At the HSE06 hybrid DFT level, an interstitial carbon atom in a-SrTiO3 (mean over sites) (remark: this method missed its lab check; a learned potential made the glass) shows a vertical (Franck–Condon) -4 → -3 transition level above the VBM of 2.56 eV and a -4 → -3 charge transition level below the conduction band bottom, atoms fixed in the relaxed structure of charge state -4 of 2.22 eV.

According to HSE06 hybrid DFT, Ni on Si's site in amorphous Si3N4 (mean over sites) (remark: this method missed its lab check in oxides; a learned potential made the glass; often inside a band) has a vertical (Franck–Condon) -2 → -3 transition level above the VBM of 4.78 eV and a -2 → -3 charge transition level below the conduction band bottom, atoms fixed in the relaxed structure of charge state -2 of -0.61 eV.